Simulation summary

compound, case, theory, remark, result
a 5-layer stack of BN in Ab Ba Cb Ba Ab stacking, "sites lettered from the bottom, anions in capitals", HSE06 on r²SCAN+rVV10 geometries, not checked against measurements, conduction band minimum relative to the vacuum above (at M) -1.012 eV; share of the conduction band minimum on layer 1 from the bottom 14 %; share of the conduction band minimum on layer 2 from the bottom 24 %; share of the conduction band minimum on layer 3 from the bottom 25 %; share of the conduction band minimum on layer 4 from the bottom 24 %; share of the conduction band minimum on layer 5 from the bottom 14 %
5-layer stack of WSe2 in AbA BcB CbC BcB AbA stacking, "stacking sequence read from the bottom up, capital letters denote anions", HSE06 on r²SCAN+rVV10 geometries, not checked against measurements, conduction band minimum relative to the vacuum above (at 0.53 of the way from Γ to K) -3.582 eV; share of the conduction band minimum on layer 1 from the bottom 9 %; share of the conduction band minimum on layer 2 from the bottom 24 %; share of the conduction band minimum on layer 3 from the bottom 35 %; share of the conduction band minimum on layer 4 from the bottom 24 %; share of the conduction band minimum on layer 5 from the bottom 9 %